We ran r²SCAN on Li₃Bi₅I₁₂ (space group R3, #146) and found that its net magnetization is 0.0 μB/atom.
We ran r²SCAN on NpAg2Au2 (space group C2/m) and found that its mean atomic volume is 20 Å³/atom.
When a crystal of GaAs grown at anion share 0.3 and a temperature of 550 °C, with zinc doping of 10^19.5 per cm³ is calculated with our DFT code (r2SCAN) (remark: an upper limit), the log₁₀(compensating charge density/cm⁻³) is 12.
We ran our DFT code (r2SCAN) on a crystal of MoS₂ grown at anion share 0.9 and a temperature of 1100 °C, with niobium doping of 10^19.4 per cm³ and found that its base-10 logarithm of the hole concentration per cm³ is 18.90, its acceptor energy level is 0.0980 eV, its log₁₀(solubility/cm⁻³) is 20.89 and its dopant supersaturation is -0.954 eV.
We ran r²SCAN on IrZn (space group Pm3̄m, #221) and found that its net magnetization is 0.0 μB/atom.
When a Ba dopant on a Rb site (Ba(Rb)) in Rb₂PtH₆ (space group P6₃mc, #186) is calculated with HSE, the defect acceptor ionization energy EA − EV calculated with HSE06 is 5.41 eV.
We ran our DFT code (PBEsol) on Si: the Si(001) surface with 2 F and 1 O added, structure 67b87b and found that its energy difference ΔE with respect to the starting configuration is -3.72 eV.
When NbVO₅ (space group P2₁/c, #14) is calculated with r2SCAN+rVV10, the mean atomic volume is 16 Å³/atom.
When the +0.1%-strained heterostructure on GaN with the barrier sequence (AlN)_9(InN)_1, a top contact of NbN and In incorporated in channel plane 5 is calculated with our DFT code (LDA) (remark: planes in order from the GaN), the sheet electron density is 20.8 10¹²/cm², the minimum buckling height of the nitride planes is 0.55 Å, the 2D electron gas depth is 9.48 Å and the subband splitting ΔE is 0.860 eV.
We ran r2SCAN+rVV10 on the Hf₂RePd(110) surface (space group Fm3̄m, #225) and found that its specific surface energy is 2.4 J m⁻².
We ran r2SCAN+rVV10 on the Cu₃VO₄(110) surface (space group I4̄2m, #121) (remark: perhaps lowered by a distortion) and found that its specific surface energy is 0.7 J m⁻².
We ran r²SCAN on Na₄MgGe₂Se₆ (space group C2, #5) and found that its r2SCAN-calculated ε_inf is 5.32.
When a crystal of WS₂ grown at anion share 0.9 and a temperature of 1100 °C, with niobium doping of 10^20.52 per cm³ is calculated with VASP (PBEsol with hybrid band edges), the base-10 logarithm of the hole concentration per cm³ is 20.52 and the dopant supersaturation is -0.0342 eV.
We ran GGA-PBEsol on antimony in rhodium at −1.5 GPa and 770 °C (remark: positive pressure is hydrostatic tension) and found that its solute–vacancy exchange barrier is 0.887 eV and its attempt frequency ν0 is 2.42 THz.
We ran PBE surface energies in the Wulff construction on Cu3Au-type Al₃Sc at Sc richness 0.56 and found that its share of {100} facets is 31.7 % and its area fraction of the dominant facets is 53.4 %.
When FeBe₃ (space group Pm3̄m, #221) (spin-restricted) is calculated with GGA-PBE, the mass density is 4.12 g/cm^3, the cohesion energy is 4.18 eV/atom and the density of states at the Fermi level is 0.82 per eV per atom.